First-principles data

Q: What does GGA-PBE give for Mn7Co (space group Pmmm)?
A: The volumetric mass density is 8.145 g/cc, the mean nearest-neighbor separation is 2.496 angstrom, the cell parameter a is 2.548 angstrom, the b-axis lattice constant is 3.465 angstrom, the cell parameter along the c axis is 10.24 angstrom and the average distance from the Mn site to its 12 nearest neighbors is 2.523 angstrom.

Task: estimate the GGA-PBEsol result for CsSnF3 (space group Pm-3m).
Answer: volumetric mass density 4.900 g/cc, mean nearest-neighbor separation 2.551 angstrom, cell parameter a 4.711 angstrom and average distance from the Sn site to its 6 nearest neighbors 2.356 angstrom